{"formula": "SrAgZn2In", "sg": "Imm2", "case": "(100) surface, 6.5 Å film", "xc": "r2SCAN", "electronic density of states near the Fermi level (within about 0.2 eV) [states/eV per atom]": 0.475}
{"formula": "Ta3Al", "case": "(010) film, about 10 Å thick (on the ordered crystal's own axes), with Si for the outermost Al", "xc": "HSE06", "electronic density of states near the Fermi level (within about 0.2 eV) [states/eV per atom]": 0.515}